Simulation summary

## GdPdSbO6 (P312)
r2SCAN results
nearest neighbours (Sb–O): 1.99 Å
nearest neighbours (Pd–O): 2.00 Å
nearest neighbours (Gd–O): 2.33 Å

## MgZr₄InN₂ (P6̄m2)
r2SCAN results
nearest neighbours (Zr–N): 2.26 Å
nearest neighbours (Zr–In): 3.13 Å
nearest neighbours (Mg–Zr): 3.24 Å

## Y₄PdAg₃ (P4/mmm)
r2SCAN results
mean Bader basin volume (Y): 16.8 Å³
mean Bader basin volume (Pd): 28.9 Å³
mean Bader basin volume (Ag): 29.9 Å³

## SrYCuTe₃ (Pnma)
r²SCAN+SOC results
r2SCAN gap with the coupling: 0.67 eV